Calculated properties

compound, symmetry, case, functional, remark, result
tetragonal Mg₂Cd₃TeS₄, I4̄m2, "light: lamp, lifetime: 1, gap: HSE06, bands: semilocal, shift: 0.13", "HSE06, with r2SCAN's spin-orbit correction and a shift set by hand", with an input set by hand, computed band gap in the cell 1.78 eV
tetragonal manganese iridium oxide (MnIrO₄), I4₁md, -, HSE06, -, computed band gap 1.26 eV
La3Ni2Sn3, Cmcm, -, r2SCAN, -, net magnetic moment 0.00 μB/atom
trigonal Ti-Fe compound TiFe₅, P3̄m1, -, r2SCAN, -, formation energy -0.08 eV/atom
orthorhombic yttrium orthoaluminate, Pnma, (001) surface, r2SCAN, -, surface energy 1.81 J/m2
cubic Li-Ir-Sn compound Li₂IrSn, F4̄3m, -, the RPA on formation and cohesion (on r2SCAN's orbitals), from white Sn, formation energy by the RPA -0.42 eV per atom
tetragonal sodium nickel phosphide (NaNi₄P₃), P4/mmm, -, r2SCAN, -, formation energy -0.56 eV/atom
wolframite-type scandium tantalate, -, -, r2SCAN, -, shear modulus 79 GPa; Young's modulus 209 GPa